Computed values

At the HSE06@PBE level, NbTaLi$_{2}$O$_{6}$ [R3, rhombohedral] (+3.6% uniaxial deformation along [0001], cell otherwise fixed) shows a theoretical smallest direct gap of 5.408 eV.
According to HSE, La$_{2}$O$_{2}$Te (lanthanum oxytelluride) [I4/mmm, tetragonal] (-1% equibiaxial strain in (001)) has a theoretical smallest direct gap of 3.074 eV.
According to HSE06@PBE, GeF$_{2}$ (germanium difluoride) [Pnma, orthorhombic] (+3% uniaxial deformation along [010], cell otherwise fixed) has a theoretical smallest direct gap of 5.622 eV.
At the HSE06@PBE level, 3C-silicon carbide [F$\bar{4}$3m, cubic] (uniaxial strain ε = +3% along [110]) shows a theoretical smallest direct gap of 5.493 eV. When unstrained SiC (cubic, F-43m) is measured, the smallest direct gap is 6.0 eV (300 K).
According to HSE, a 2D slab of GaInSe$_{2}$ (biaxial in-plane strain ε = -0.75%) has a theoretical smallest direct gap of 2.472 eV.
According to RPBE, MgBr$_{2}$ (magnesium bromide) [P4$_{2}$/mnm, tetragonal] has a theoretical smallest direct gap of 3.162 eV. Measurements on MgBr2 (P-3m1) find a band gap of 8.2 eV.
According to DFT-LDA, Ga4AlPSb4 [Cm] has a theoretical smallest direct gap of 0.348 eV.
At the GW (G₀W₀@PBE) level, FeAsS [P21/c] (+2% biaxial strain in the (100) plane) shows a theoretical smallest direct gap of 0.844 eV. When unstrained FeAsS (P21/c) is measured, the band gap is 0.78 eV.
According to PBE0@PBE, PtSnS$_{2}$Se$_{2}$ [P3m1, trigonal] (applied [11$\bar{2}$0]–[0001] shear of +3.38%) (remark: doubtful) has a theoretical smallest direct gap of 2.445 eV.
According to PBE0@PBE, SnSi$_{5}$Ge$_{6}$ [Pmm2, orthorhombic] (+1.5% uniaxial deformation along [010], cell otherwise fixed) has a theoretical smallest direct gap of 1.353 eV.
At the HSE level, ZrMnO$_{3}$ [R$\bar{3}$, rhombohedral] shows a theoretical smallest direct gap of 4.580 eV and a largest spin moment on one atom of 4.574 μB.
At the HSE level, TiHfPb$_{2}$O$_{6}$ [Pmm2, orthorhombic] shows a theoretical smallest direct gap of 3.660 eV.
According to GGA-PBEsol, cubic barium fluoride has a theoretical smallest direct gap of 6.490 eV. In experiments on it, the smallest direct gap is 11.0 eV (fluorite, single crystal, Γ15-Γ1 interband transition, above exciton peak, reflection spectra).
At the GGA-PBE level, GaAlN$_{2}$ [P3m1, trigonal] shows a theoretical smallest direct gap of 2.604 eV.
At the GGA-PBEsol level, Ge$_{3}$Si [R3m, rhombohedral] (applied [0001]–[11$\bar{2}$0] shear of +3.6%) (remark: doubtful: the gap is so narrow that the bands may be crossed or inverted) shows a theoretical smallest direct gap of 0.235 eV.
At the rev-vdW-DF2 level, Hf$_{3}$Si$_{3}$N$_{8}$ [R3, rhombohedral] shows a theoretical smallest direct gap of 2.797 eV.
According to r²SCAN, Al$_{2}$InSb$_{3}$ [P3m1, trigonal] has a theoretical smallest direct gap of 1.115 eV.
At the DFT-LDA level, PbTi2GeO6 [P4mm] shows a theoretical smallest direct gap of 2.473 eV.
At the HSE06@PBE level, In2GaAlO6 [P-6m2] (-4.5% biaxial strain in the (0001) plane, other dimensions held) shows a theoretical smallest direct gap of 4.270 eV.
According to PBE+D3(BJ), AlB$_{7}$N$_{8}$ [Imm2, orthorhombic] (at 6 gigapascals) has a theoretical smallest direct gap of 2.493 eV.
At the GGA-PBE level, MgS [Fm-3m] (on the lattice of MgSe) shows a theoretical smallest direct gap of 2.516 eV.
According to DFT-LDA, Al$_{2}$LuScO$_{6}$ [I$\bar{4}$2m, tetragonal] has a theoretical smallest direct gap of 2.973 eV.
According to HSE06@PBE, Al$_{8}$Se$_{5}$S$_{3}$ [Pm, monoclinic] (+1.6% equibiaxial strain in (001)) has a theoretical smallest direct gap of 1.786 eV.
At the GGA-PBE level, alpha-CsCl [Pm-3m] (-0.75% biaxial strain in the (111) plane) shows a theoretical smallest direct gap of 5.056 eV. As measured, unstrained CsCl (Pm-3m) has a band gap of 8.0 eV.
According to HSE06@PBE, Na$_{5}$LiS$_{6}$ [Amm2, orthorhombic] has a theoretical smallest direct gap of 2.821 eV.
According to PBE+D3, soda niter (sodium nitrate) (-1% equibiaxial strain in (0001)) has a theoretical smallest direct gap of 3.116 eV.
According to HSE, TiPbCaSrO$_{6}$ [I$\bar{4}$, tetragonal] ((001)-plane biaxial strain: -2.25%, cell clamped out of plane) has a theoretical smallest direct gap of 3.380 eV.
According to r²SCAN, Ga6Al2P7As [P3m1] has a theoretical smallest direct gap of 1.714 eV.
According to HSE, HgCdSTe [Pmm2, orthorhombic] has a theoretical smallest direct gap of 0.570 eV.
According to PBE0, HfSiO$_{4}$ (hafnium orthosilicate) [F$\bar{4}$3m, cubic] has a theoretical smallest direct gap of 7.034 eV.
According to HSE06@PBE, ZrHfSiGeO$_{8}$ [I$\bar{4}$m2, tetragonal] has a theoretical smallest direct gap of 6.590 eV.
According to WC, Ti$_{2}$ZrPb$_{3}$O$_{9}$ [Pmm2, orthorhombic] has a theoretical smallest direct gap of 2.347 eV.